First-principles data

Calculations on an interstitial lithium atom in Mg2 O4 Zr1 in C2/m with the study of a defect (r²SCAN, against HSE06's band edges, with one trapped carrier's self-interaction removed) yield an E_form (mid-gap Fermi level, growth conditions favoring the defect) of -1.35 eV and a formation energy of the interstitial with the Fermi level at midgap, referenced to the pure element of -1.90 eV.
Calculations on Cu2 Hg1 Se3 Sn1 Te1 in Cm with DFT-HSE06 yield a calculated minimum direct band gap of 0.26 eV and a calculated E_g^SOC of 0.17 eV.
With DFT-r2SCAN, we obtain for In1 N2 Ti3 in P6_3/mmc (face: (0 0 1)) an area-averaged γ of the equilibrium crystal shape (ECS) of 1.70 J m⁻², a relative area of the most exposed facet family in the Wulff construction of 40 %, a Wulff shape flatness of 1, a particle elongation (Gibbs–Wulff construction) of 1.19, a sphericity of the Wulff shape of 0.93 and an E_f of a 5 nm nanoparticle of -1.272 eV per atom.
Calculations on Mg2 O24 S5 Se1 Sn2 in P1 with r²SCANh yield a formation energy from the elements of -1.64 eV per atom.
Calculations on a (110)-oriented Ni6 Pr3 Si2 surface in Im-3m with DFT-r2SCAN (remark: on the PrNiSi side of (110), with the saddle 0.12 eV below the gas) yield an activation barrier E_a for dissociative adsorption of NH3(g) calculated with the r2SCAN functional of 0.00 eV.
With DFT-r2SCAN, we obtain for As1 Ca23 Ge4 O32 in P1 an average volume per atom of 13.9 Å3/atom.
Calculations on Ir2 S7 in P2_1/m with r²SCAN+rVV10 yield a mass per unit volume of 5.75 g cm⁻³, a signed distance to the hull of all other phases (positive above) of -3 meV atom⁻¹ and an E_coh per atom of 4.46 eV per atom.
Calculations on S6 Sn5 in C2/m with r²SCAN+rVV10 yield a net spin moment of 0.00 μB/atom.
With DFT-r2SCAN, we obtain for Sc11Ga20TcO48 in F222 (remark: the magnetic order is undecided) a net spin moment of 0.05 μB/atom.
Calculations on S1 Sb2 Se2 in R-3m with the study of doping limits (r²SCAN+rVV10, against HSE06's band edges) yield an n-type Fermi-level limit below E_C of 0.14 eV and a VBM-referenced Fermi energy at the hole-doping limit of -0.20 eV.
With G₀W₀@r²SCAN, we obtain for Hf7 O16 Sr2 in R-3 a calculated minimum direct gap minus fundamental gap from G0W0, excluding exciton binding of 0.21 eV.
Calculations on Ni1 Rb2 Se4 Ta1 in C2/c with r²SCAN+rVV10 yield a mass per unit volume of 5.02 g cm⁻³, a signed distance to the hull of all other phases (positive above) of 18 meV atom⁻¹ and an E_coh per atom of 4.28 eV per atom.
Calculations on BaDy2O4 in Pnma with DFT-HSE06 (remark: 4f levels left out) yield a calculated minimum direct band gap of 4.75 eV and a calculated E_g^SOC of 4.74 eV.
Calculations on tetragonal CdP2 with DFT-PBEsol yield a mass per unit volume of 4.23 g cm⁻³ and a signed distance to the hull of all other phases (positive above) of -39 meV atom⁻¹. Experimentally, CdP2 (α, Pna21) has a density of 4.19 g/cm³ (single crystal, directly measured density).
Calculations on Cs2 Ni1 O2 in I4/mmm with r²SCAN+U yield a lowest energy change on exchanging the positions of two dissimilar atoms of 4.16 eV.
With DFT-r2SCAN, we obtain for Cu1 Mn1 S4 Zr1 in Imma a modulus of rigidity (G) of 29 GPa and a Young's modulus (Y) of 78 GPa.